Computed values

When Ca4PtZn3 in Pmm2 is calculated with r²SCAN, the resistivity ρ at 300 K is 29.0 μΩ·cm.

When orthorhombic Cu₃Ni in Cmmm is calculated with r²SCAN, the resistivity ρ at 300 K is 2.8 μΩ·cm. Experimentally, Cu0.75Ni0.25 (alloy, Fm-3m) has a resistivity of 30.6 μΩ cm (polycrystal, 293 K, annealed, nominal composition).

We ran r²SCAN on SrPtSb in P-6m2 and found that its resistivity ρ at 300 K is 25.0 μΩ·cm.

We ran r²SCAN on rhombohedral GaNi₃Mg₂ in R3̄m and found that its resistivity ρ at 300 K is 11.0 μΩ·cm.

When tetragonal Ga₆Er in P4/nbm is calculated with r²SCAN, the resistivity ρ at 300 K is 26.0 μΩ·cm.

We ran r²SCAN on ZrCuSn2 in P4/nmm and found that its resistivity ρ at 300 K is 29.0 μΩ·cm.

When orthorhombic Cu₄Er₃Si₄ in Immm is calculated with r²SCAN, the resistivity ρ at 300 K is 20.0 μΩ·cm.

When CaCu5-type Cu₅Sr in P6/mmm is calculated with r²SCAN, the resistivity ρ at 300 K is 10.0 μΩ·cm.

When tetragonal Pd₂DySi₂ in I4/mmm is calculated with r²SCAN, the resistivity ρ at 300 K is 14.0 μΩ·cm.

We ran r²SCAN on hexagonal SnPt₂Si₂ in P6₃/mmc and found that its resistivity ρ at 300 K is 12.0 μΩ·cm.

When hexagonal PbAgHo in P6₃mc is calculated with r²SCAN, the resistivity ρ at 300 K is 35.0 μΩ·cm.

We ran r²SCAN on ScZr2 in Cmcm and found that its resistivity ρ at 300 K is 53.0 μΩ·cm.

We ran r²SCAN on hexagonal Sn₃Rh₉Ho₃Si₂ in P6̄2m and found that its resistivity ρ at 300 K is 36.0 μΩ·cm.

When cubic IrRhTa₆ in Pm3̄ is calculated with r²SCAN, the resistivity ρ at 300 K is 20.0 μΩ·cm.

When SmZn2 in Imma is calculated with r²SCAN, the resistivity ρ at 300 K is 57.0 μΩ·cm.

We ran r²SCAN on β-molybdenum diboride and found that its resistivity ρ at 300 K is 9.9 μΩ·cm. Measurements on MoB2 (phase not stated) find a resistivity of 45 μΩ cm (293 K).

We ran r²SCAN on TmPt2Si in Pnma and found that its resistivity ρ at 300 K is 54.0 μΩ·cm.

When CaMnCoGe2 in I-4m2 is calculated with GGA-PBEsol, the resistivity ρ at 300 K is 27.0 μΩ·cm.

When tetragonal ZnPd₅S in P4/mmm is calculated with r²SCAN, the resistivity ρ at 300 K is 39.0 μΩ·cm.

When trigonal Al₂TbSi₂ in P3̄m1 is calculated with r²SCAN, the resistivity ρ at 300 K is 15.0 μΩ·cm.

When tetragonal Au₂EuGe₂ in I4/mmm is calculated with GGA-PBEsol, the resistivity ρ at 300 K is 25.0 μΩ·cm.

We ran r²SCAN on tetragonal AlHf₂ in I4/mcm and found that its resistivity ρ at 300 K is 47.0 μΩ·cm.

When orthorhombic Al₃Pd₅ in Pbam is calculated with r²SCAN, the resistivity ρ at 300 K is 22.0 μΩ·cm.

When hexagonal NbZrB₄ in P6/mmm is calculated with r²SCAN, the resistivity ρ at 300 K is 6.6 μΩ·cm.